YFePdSi₂ (space group I-4m2, tetragonal), (100) surface, 5.9 Å thick film / HISS (remark: doubtful: it includes the strain energy of another functional's geometry) / surface energy 1.19 J/m2
In₂Ga₃As₄Sb (space group Cm, monoclinic), v(Ga) (q = 0) defect (next to 2 As and 2 Sb), supercell size: 30 atoms / HSE06 / calculated gap between filled and empty levels 0.000 eV
MnFe₂Pt₂Ni (space group P4/mmm, tetragonal), (110) surface, 7.6 Å thick film / PBEsol (remark: not the ground state) / magnetic moment 1.87 μB/atom
Au₅Sn (space group R32, rhombohedral), (10-10) surface, 7.4 Å thick film / PBEsol / density of states within about 0.2 eV of the Fermi level 0.414 states/eV per atom